Simulation summary

a-SiO₂ with a surface OH coverage of 4.1 per nm², reaction [CHO2]* + HfCp(NMe2)3 → NMe2* + [CHO2]Hf(C5H5)(NMe2)2 (HfCp(NMe2)3 = (cyclopentadienyl)tris(dimethylamido)hafnium) at a full inhibitor layer of HCOOH (bound by HCOOH + OH* → CHO2* + H2O; 4.1 per nm²), less one molecule per cell,, simulation cell cross-section 1.45 nm² | ωB97M-V//r2SCAN+rVV10 (remark: not checked against measurements; one patch of a glass that a learned potential made; the separated products may be too high; the slab has a lower form) | reaction energy (from the separated reactants to the separated products) -0.90 eV